Simulation summary

Within LDA, a sheet of Al5InTe3Se3 (+1% biaxial strain in its plane) (remark: doubtful) is found to have an IP of 5.51 eV.

Within RPBE, a freestanding sheet of Y2Sb4Te9 (in the Bi2Sb4Te9 lattice) is found to have an IP of 4.96 eV.

A freestanding sheet of BiSbS3 was studied in rSCAN (remark: doubtful), where its IP equals 6.38 eV.

Within r²SCAN, a freestanding sheet of CdPSe3 (both in-plane lattice constants changed by +1%) (remark: doubtful) is found to have an IP of 5.97 eV.

A freestanding sheet of NiMnCl4 (in the CdNiCl4 lattice) was studied in PBEsol, where its IP equals 6.17 eV.

Within r2SCAN+rVV10, a sheet of GeSb2Te4 (remark: doubtful) is found to have an IP of 5.26 eV.

Within HSE06, a freestanding sheet of GaS (in the GaSe lattice) is found to have an IP of 6.56 eV.

A sheet of MoO3 (-0.75% biaxial strain in its plane) was studied in PBEsol, where its IP equals 8.42 eV.

Within r²SCAN, a freestanding sheet of W3MoSe6Te2 (+2% in-plane uniaxial strain perpendicular to the shortest lattice vector, other dimensions fixed) (remark: doubtful) is found to have an IP of 4.97 eV.

Within PBEsol, a sheet of InS (+3% uniaxial strain along a shortest lattice vector) is found to have an IP of 6.31 eV.

Within PBE, a sheet of SnZrS4 is found to have an IP of 6.52 eV.

Within r2SCAN+rVV10, a sheet of Ge4S3Se (on the lattice of Sn4S3Se) is found to have an IP of 5.45 eV.